{"compound": "hexagonal scandium manganese germanide Sc₂Mn₃Ge", "space_group": "P6₃/mmc", "system": "(10-10) face, slab thickness = 4.2 Å", "method": "HSE06", "magnetic moment [μB per atom]": 1.6}
{"compound": "monoclinic ordered Ba₀.₅Sr₀.₂₅Ca₀.₂₅Se", "space_group": "P2/m", "system": "sulfur-for-selenium substitution (next to 3 Ba, 2 Ca and 1 Sr), 1-in-24 replacement", "method": "r²SCAN+D3(BJ)-ATM", "remark": "doubtful: it includes the strain energy of another functional's geometry", "substitution energy [eV]": -0.2}
{"compound": "tetragonal WNi₄ intermetallic", "space_group": "I4/m", "method": "optB88-vdW", "density of states within about 0.4 eV of the Fermi level [states/eV per atom]": 0.997}
{"compound": "MgZr intermetallic", "system": "(001)-cut slab, approximately 10 Å thick, {100} in cubic notation, with silver replacing the outermost magnesium", "method": "HSE06", "theoretical band gap [eV]": 0.0}
{"compound": "triclinic tungsten chromium boride W₃CrB₄", "space_group": "P1", "system": "carbon-for-boron substitution (site 4 of 4), 1-in-16 replacement", "method": "OFR2", "remark": "doubtful: it includes the strain energy of another functional's geometry", "substitution energy [eV]": 2.2}
{"compound": "Sc7Co2S2", "space_group": "Imm2", "system": "(010) surface, 20.3 Å film", "method": "r²SCAN+rVV10", "density of states within about 0.2 eV of the Fermi level [states/eV per atom]": 0.792}
{"compound": "monoclinic ordered NaCl₀.₈Br₀.₂", "space_group": "C2/m", "method": "PBEsol", "volume [Å³ per atom]": 23}
{"compound": "hexagonal LaAuSn intermetallic", "space_group": "P6₃mc", "system": "(11-20) face, slab thickness = 9.5 Å", "method": "HSE03", "remark": "doubtful: it includes the strain energy of another functional's geometry", "surface energy [J/m²]": 1.1}
{"compound": "tellurobismuthite (Bi₂Te₃)", "system": "2D sheet, N = 2 layers", "method": "r²SCAN+D3(BJ)", "electron affinity [eV]": 4.4, "experiment": "Bi2Te3 (R-3m): electron affinity = 5.2 eV"}
{"compound": "TaVGe", "space_group": "Pnma", "system": "(010) surface, 3.4 Å film", "method": "HISS", "work function [eV]": 4.1}
{"compound": "orthorhombic magnesium tantalum nitride Mg₂TaN₃", "space_group": "Cmc2₁", "system": "(100) face, slab thickness = 15.2 Å", "method": "PBEsol", "ionization energy [eV]": 4.8}
{"compound": "Ti2Fe3Sb2", "space_group": "R3m", "method": "PBEsol", "remark": "without LO-TO splitting", "highest zone-center phonon [cm⁻¹]": 298}